DFT (r2SCAN) gives Y3NiSn3Ge2 (space group P-62m) an yttrium 4d density of states at the Fermi energy per eV per yttrium atom of 0.70, a nickel 3d density of states at the Fermi energy per eV per nickel atom of 0.55, a tin 5s density of states at the Fermi energy per eV per tin atom of 0.10, a tin 5p density of states at the Fermi energy per eV per tin atom of 0.31, a germanium 4s density of states at the Fermi energy per eV per germanium atom of 0.080 and a germanium 4p density of states at the Fermi energy per eV per germanium atom of 0.33. DFT (r2SCAN) gives intermetallic Ba₈In₂Sn (space group C2/m) a barium 5d density of states at the Fermi energy per eV per barium atom of 0.35, an indium 5s density of states at the Fermi energy per eV per indium atom of 0.017, an indium 5p density of states at the Fermi energy per eV per indium atom of 0.27, a tin 5s density of states at the Fermi energy per eV per tin atom of 0.017 and a tin 5p density of states at the Fermi energy per eV per tin atom of 0.12. DFT (r2SCAN) gives Mg2HfTi (space group R3m) a hafnium 5d density of states at the Fermi energy per eV per hafnium atom of 0.56 and a titanium 3d density of states at the Fermi energy per eV per titanium atom of 0.83. DFT (r2SCAN) gives intermetallic Ca₃NiCu₂Al₆ (space group R3̄m) a calcium 3d density of states at the Fermi energy per eV per calcium atom of 0.31, a nickel 3d density of states at the Fermi energy per eV per nickel atom of 0.38, a copper 3d density of states at the Fermi energy per eV per copper atom of 0.083 and an aluminum 3p density of states at the Fermi energy per eV per aluminum atom of 0.33. DFT (r2SCAN) gives intermetallic Sr₂CaMg₃ (space group P4/mmm) a strontium 4d density of states at the Fermi energy per eV per strontium atom of 1.05 and a calcium 3d density of states at the Fermi energy per eV per calcium atom of 0.85. DFT (r2SCAN) predicts that La2Cu3Zn4Al (space group P-4m2) has a lanthanum 5d density of states at the Fermi energy per eV per lanthanum atom of 1.42, a lanthanum 4f density of states at the Fermi energy per eV per lanthanum atom of 0.13, a copper 3d density of states at the Fermi energy per eV per copper atom of 0.11, a zinc 3d density of states at the Fermi energy per eV per zinc atom of 0.012 and an aluminum 3p density of states at the Fermi energy per eV per aluminum atom of 0.73. DFT (r2SCAN) gives intermetallic IrCu₂Zn₆ (space group P3̄m1) an iridium 5d density of states at the Fermi energy per eV per iridium atom of 0.62, a copper 3d density of states at the Fermi energy per eV per copper atom of 0.098 and a zinc 3d density of states at the Fermi energy per eV per zinc atom of 0.008. DFT (r2SCAN) predicts that intermetallic YAg₈In₃ (space group P3m1) has an yttrium 4d density of states at the Fermi energy per eV per yttrium atom of 0.45, a silver 4d density of states at the Fermi energy per eV per silver atom of 0.031, an indium 5s density of states at the Fermi energy per eV per indium atom of 0.090 and an indium 5p density of states at the Fermi energy per eV per indium atom of 0.31. DFT (r2SCAN) gives NiAuSn6 (space group R-3) a nickel 3d density of states at the Fermi energy per eV per nickel atom of 0.33, a gold 5d density of states at the Fermi energy per eV per gold atom of 0.067, a tin 5s density of states at the Fermi energy per eV per tin atom of 0.069 and a tin 5p density of states at the Fermi energy per eV per tin atom of 0.40. DFT (r2SCAN) predicts that lanthanum rhodium platinum germanide (La₂RhPt₇Ge) (space group Amm2) has a lanthanum 5d density of states at the Fermi energy per eV per lanthanum atom of 0.22, a lanthanum 4f density of states at the Fermi energy per eV per lanthanum atom of 0.043, a rhodium 4d density of states at the Fermi energy per eV per rhodium atom of 0.55, a platinum 5d density of states at the Fermi energy per eV per platinum atom of 0.37, a germanium 4s density of states at the Fermi energy per eV per germanium atom of 0.035 and a germanium 4p density of states at the Fermi energy per eV per germanium atom of 0.23. DFT (r2SCAN) predicts that intermetallic NiRuSn₄ (space group I4/mcm) has a nickel 3d density of states at the Fermi energy per eV per nickel atom of 0.62, a ruthenium 4d density of states at the Fermi energy per eV per ruthenium atom of 0.62, a tin 5s density of states at the Fermi energy per eV per tin atom of 0.048 and a tin 5p density of states at the Fermi energy per eV per tin atom of 0.23. DFT (r2SCAN) gives BaMgAg2 (space group Pmmn) a barium 5d density of states at the Fermi energy per eV per barium atom of 0.85 and a silver 4d density of states at the Fermi energy per eV per silver atom of 0.034. DFT (r2SCAN) gives intermetallic NiPtCu₆ (space group P4/mmm) a nickel 3d density of states at the Fermi energy per eV per nickel atom of 0.75, a platinum 5d density of states at the Fermi energy per eV per platinum atom of 0.29 and a copper 3d density of states at the Fermi energy per eV per copper atom of 0.20. DFT (r2SCAN) gives VNi15Cu4 (space group P4/mmm) a vanadium 3d density of states at the Fermi energy per eV per vanadium atom of 0.82, a nickel 3d density of states at the Fermi energy per eV per nickel atom of 0.81 and a copper 3d density of states at the Fermi energy per eV per copper atom of 0.25. r²SCAN+rVV10 gives intermetallic BaZnBi₂ (space group P4/nmm) a barium 5d density of states at the Fermi energy per eV per barium atom of 0.19, a zinc 3d density of states at the Fermi energy per eV per zinc atom of 0.001, a bismuth 6s density of states at the Fermi energy per eV per bismuth atom of 0.007 and a bismuth 6p density of states at the Fermi energy per eV per bismuth atom of 0.17. DFT (r2SCAN) predicts that intermetallic LaRhPdIn (space group P3̄m1) has a lanthanum 5d density of states at the Fermi energy per eV per lanthanum atom of 0.71, a lanthanum 4f density of states at the Fermi energy per eV per lanthanum atom of 0.055, a rhodium 4d density of states at the Fermi energy per eV per rhodium atom of 0.38, a palladium 4d density of states at the Fermi energy per eV per palladium atom of 0.16, an indium 5s density of states at the Fermi energy per eV per indium atom of 0.044 and an indium 5p density of states at the Fermi energy per eV per indium atom of 0.49. DFT (r2SCAN) predicts that intermetallic MnFe₃ (space group I4/mmm) has a manganese 3d density of states at the Fermi energy per eV per manganese atom of 0.57 and an iron 3d density of states at the Fermi energy per eV per iron atom of 0.53. DFT (r2SCAN) gives Zr₂Nb₄Ge₃C₃ (space group C2/c) a zirconium 4d density of states at the Fermi energy per eV per zirconium atom of 0.63, a niobium 4d density of states at the Fermi energy per eV per niobium atom of 0.79, a germanium 4s density of states at the Fermi energy per eV per germanium atom of 0.026, a germanium 4p density of states at the Fermi energy per eV per germanium atom of 0.28 and a carbon 2p density of states at the Fermi energy per eV per carbon atom of 0.082. DFT (r2SCAN) predicts that PdPtAgZn (space group P4mm) has a palladium 4d density of states at the Fermi energy per eV per palladium atom of 0.15, a platinum 5d density of states at the Fermi energy per eV per platinum atom of 0.30, a silver 4d density of states at the Fermi energy per eV per silver atom of 0.070 and a zinc 3d density of states at the Fermi energy per eV per zinc atom of 0.009. DFT (r2SCAN) gives Sr3Cu2P4 (space group C2/m) a strontium 4d density of states at the Fermi energy per eV per strontium atom of 0.057, a copper 3d density of states at the Fermi energy per eV per copper atom of 0.068 and a phosphorus 3p density of states at the Fermi energy per eV per phosphorus atom of 0.18. DFT (r2SCAN) gives strontium platinum fluoride (SrPtF₅) (space group C2/c) a strontium 4d density of states at the Fermi energy per eV per strontium atom of 0.005, a platinum 5d density of states at the Fermi energy per eV per platinum atom of 0.56 and a fluorine 2p density of states at the Fermi energy per eV per fluorine atom of 0.048. DFT (r2SCAN) gives Ni2CoSi (space group P4/mmm) a nickel 3d density of states at the Fermi energy per eV per nickel atom of 0.28, a cobalt 3d density of states at the Fermi energy per eV per cobalt atom of 0.58 and a silicon 3p density of states at the Fermi energy per eV per silicon atom of 0.049. DFT (r2SCAN) gives strontium magnesium platinum phosphide (Sr₂MgPt₇P₃) (space group I4̄m2) a strontium 4d density of states at the Fermi energy per eV per strontium atom of 0.18, a platinum 5d density of states at the Fermi energy per eV per platinum atom of 0.37 and a phosphorus 3p density of states at the Fermi energy per eV per phosphorus atom of 0.41. DFT (r2SCAN) gives intermetallic Ca₄AgGa₃ (space group Pmm2) a calcium 3d density of states at the Fermi energy per eV per calcium atom of 0.46, a silver 4d density of states at the Fermi energy per eV per silver atom of 0.052, a gallium 4s density of states at the Fermi energy per eV per gallium atom of 0.028 and a gallium 4p density of states at the Fermi energy per eV per gallium atom of 0.70. DFT (r2SCAN) predicts that CuTiS3 (space group Pnma) has a copper 3d density of states at the Fermi energy per eV per copper atom of 0.62, a titanium 3d density of states at the Fermi energy per eV per titanium atom of 0.33 and a sulfur 3p density of states at the Fermi energy per eV per sulfur atom of 0.56. DFT (r2SCAN) predicts that Sc₄GePTe₂ (space group P2/m) has a scandium 3d density of states at the Fermi energy per eV per scandium atom of 0.57, a germanium 4s density of states at the Fermi energy per eV per germanium atom of 0.002, a germanium 4p density of states at the Fermi energy per eV per germanium atom of 0.067, a phosphorus 3p density of states at the Fermi energy per eV per phosphorus atom of 0.036, a tellurium 5s density of states at the Fermi energy per eV per tellurium atom of 0.002 and a tellurium 5p density of states at the Fermi energy per eV per tellurium atom of 0.060. DFT (r2SCAN) predicts that zirconium copper silicide (Zr₃Cu₂Si₄) (space group C2/m) has a zirconium 4d density of states at the Fermi energy per eV per zirconium atom of 0.40, a copper 3d density of states at the Fermi energy per eV per copper atom of 0.058 and a silicon 3p density of states at the Fermi energy per eV per silicon atom of 0.085. DFT (r2SCAN) predicts that intermetallic SrNiIn (space group Pnma) has a strontium 4d density of states at the Fermi energy per eV per strontium atom of 0.40, a nickel 3d density of states at the Fermi energy per eV per nickel atom of 0.63, an indium 5s density of states at the Fermi energy per eV per indium atom of 0.044 and an indium 5p density of states at the Fermi energy per eV per indium atom of 0.61. DFT (r2SCAN) gives samarium cobalt boride (SmCo₄B) (space group P6/mmm) a samarium 5d density of states at the Fermi energy per eV per samarium atom of 0.31, a cobalt 3d density of states at the Fermi energy per eV per cobalt atom of 0.57 and a boron 2p density of states at the Fermi energy per eV per boron atom of 0.22. DFT (r2SCAN) gives intermetallic Hf₃Cu (space group P4/mmm) a hafnium 5d density of states at the Fermi energy per eV per hafnium atom of 0.65 and a copper 3d density of states at the Fermi energy per eV per copper atom of 0.088. DFT (r2SCAN) predicts that intermetallic Ca₂Ag₉Zn₃ (space group C222) has a calcium 3d density of states at the Fermi energy per eV per calcium atom of 0.56, a silver 4d density of states at the Fermi energy per eV per silver atom of 0.036 and a zinc 3d density of states at the Fermi energy per eV per zinc atom of 0.007. DFT (r2SCAN) predicts that intermetallic Au₄Zn₃In (space group Pmma) has a gold 5d density of states at the Fermi energy per eV per gold atom of 0.055, a zinc 3d density of states at the Fermi energy per eV per zinc atom of 0.005, an indium 5s density of states at the Fermi energy per eV per indium atom of 0.093 and an indium 5p density of states at the Fermi energy per eV per indium atom of 0.33.